Calculated properties

Formula  Space group  Functional  Surface energy [J/m^2]
(100) Ba₁₂Zn₁₂PdZrS₂₈ surface  I4/m  DFT-r2SCAN  0.61